Computed values

Formula; Space group; Case; Method; Remark; Result
WS3; Pm-3m; -; PET-MAD-S 1.6 (machine-learned potential); -; compression modulus 120 GPa
ordered Hf₀.₅Ti₀.₅N; P3̄m1, trigonal; -; LAK; doubtful; DOS near EF (about ±0.2 eV) 0.329 states/eV per atom
ordered W₀.₅Mo₀.₅Si₂; P2, monoclinic; under uniaxial strain of +4.5% in the [100] direction; PET-OMat-S+D3(BJ) (machine-learned potential); -; atomic volume 13.5 Å3/atom
Pd₇IrGe₂Si₆; Pm, monoclinic; -; PET-OMat-S (machine-learned potential); -; "Hill shear modulus 54.83 GPa; E_VRH 145.9 GPa"
cubic Laves phase Mo₂Hf; -; -; WC; -; DOS near EF (about ±0.2 eV) 0.525 states/eV per atom
alpha-Ga2O3; R-3c; -; LDA; -; hole effective mass mh* harmonically averaged over directions 1.367 m₀
VTa₂CN₂; Amm2, orthorhombic; -; AM05; -; DOS near EF (about ±0.2 eV) 0.208 states/eV per atom
BaCuFeAs2; F222; -; PET-OMat-S (machine-learned potential); -; Debye temperature from elastic constants 248.9 K
Ga₃AsSb₂; Imm2, orthorhombic; -; PBE+D3; doubtful: it includes the strain energy of another functional's geometry; ΔHf -0.21 eV per atom
ScSbSeTe₂; -; free-standing 2D crystal, εxx = +1%, other strain components zero, x ∥ shortest lattice vector; HSE06; -; theoretical lowest direct band-gap energy E_dir 1.318 eV
ordered AlP₀.₂₅As₀.₇₅; Amm2, orthorhombic; -; r2SCAN+rVV10; -; ΔHf -0.63 eV per atom
Ga3AlO6; Cm; -; SevenNet-0 (machine-learned potential); -; ΔHf -2.18 eV per atom
VZrSi₂; Pmmm, orthorhombic; -; PBE; -; DOS near EF (about ±0.2 eV) 0.752 states/eV per atom
TiSrO₃; R3m, rhombohedral; (112̄0)-plane biaxial strain: +1.5%; PBE; -; mean biaxial stress (tension positive) 3.670 GPa
LiAg3Cl2Br2; P4mm; -1% uniaxial strain along [100]; GFN1-xTB (tight binding); -; "total energy per atom referenced to zero strain 0.128 meV per atom; uniaxial stress (tension positive) -0.189 GPa"
MoSeTe; P6₃mc, hexagonal; -; HSE06@PBE; -; theoretical band gap Eg 0.94 eV